DFT results

r2SCAN+rVV10 gives Ni2PtO6 (space group P-31m) a shear modulus of 52 GPa and a Young's modulus of 131 GPa.
DFT-r2SCAN gives Pd2In (space group Pnma) a shear modulus of 38 GPa and a Young's modulus of 106 GPa.
DFT-r2SCAN gives RbBiIn2O6 (space group P63/m) a shear modulus of 23 GPa and a Young's modulus of 60 GPa.
r2SCAN+U predicts that garnet-type Ca3Fe2Ge3O12 has a shear modulus of 76 GPa and a Young's modulus of 194 GPa.
DFT-r2SCAN predicts that FeCoAl5 (space group Cm) has a shear modulus of 83 GPa and a Young's modulus of 202 GPa.
DFT-r2SCAN gives ZrTlB (space group P-6m2) a shear modulus of 60 GPa and a Young's modulus of 152 GPa.
DFT-r2SCAN gives CrNiB (space group Cmcm) a shear modulus of 141 GPa and a Young's modulus of 345 GPa.
DFT-PBE predicts that α-Al2O3 has a shear modulus of 146 GPa and a Young's modulus of 361 GPa. Experiment gives Al2O3 (R-3c) a shear modulus of 163 GPa (ceramic, pore-free) and a Young's modulus of 400 GPa (corundum, ceramic, sintered).
DFT-r2SCAN gives LiBe3BO5 (space group P1) a shear modulus of 144.3 GPa and a Young's modulus of 349 GPa.
r2SCAN+rVV10 gives Ti3W2O11Cl2 (space group P-1) a shear modulus of 36 GPa and a Young's modulus of 89 GPa.
DFT-r2SCAN predicts that CdGeO3 perovskite (space group Pnma) has a shear modulus of 111 GPa and a Young's modulus of 283 GPa.
r2SCAN+rVV10 predicts that NeTl2Ca3O4 (space group P-3m1) has a shear modulus of 19 GPa and a Young's modulus of 47 GPa.